r2SCAN ΔSCF on r2SCAN+rVV10 geometries run on amorphous InGaZnO₄ with a surface OH density of 6.9 nm⁻², surface Ga atom (bonded to 3 O, and to Cl of the adsorbate; 1.1 Å below the adsorbate-free surface's top heavy atom) beside reacted SiH2Cl2 (split into ClH2Si (on O) and Cl (on Ga)), coverage 0.86 per nm² (remark: its lab check passed, but had no case like this; one small patch, and a learned potential made the glass; the surface is metastable, as it has a lower form; other products may be lower) finished: E_B(Ga 2p3/2) − E_B(substrate Ga 2p3/2) = 0.70 eV, initial-state part of BE(Ga 2p3/2) − BE(substrate Ga 2p3/2) = 0.37 eV, screening component of the substrate-referenced gallium 2p3/2 binding-energy shift = 0.33 eV